Calculated properties

formula; space group; case; method; Voronoi spin population of the atom [electrons]
monoclinic HfO2; -; pair made of scandium incorporated on the hafnium sublattice and tantalum incorporated on the hafnium sublattice, charge -1, spin 1/2, about C1 symmetry, nucleus: Sc with 7 O at 2.06 to 2.34 Å, part of the defect, 3.25 Å from the atom with the most spin; DD-PBE0 on HSE06 geometries; 0.002
4H-CSi; -; pair made of chlorine incorporated on the carbon sublattice and vanadium incorporated on the silicon sublattice, 4H polytype, charge +1, spin 3/2, on the quasi-cubic site of C and the quasi-cubic site of Si, about Cs symmetry, nucleus: V with 4 C at 1.98 to 2.43 Å and 1 Cl at 2.35 Å, part of the defect and with the most spin; DD-PBE0 on HSE06 geometries; 1.754
diamond cubic Si; Fd-3m; Au on Si's site next to In on Si's site, charge +1, spin 1/2, about Cs symmetry, nucleus: Si with 4 Si at 2.35 to 2.36 Å, 3.73 Å from the atom with the most spin, mean of 2 alike; DD-PBE0 on HSE06 geometries; 0.026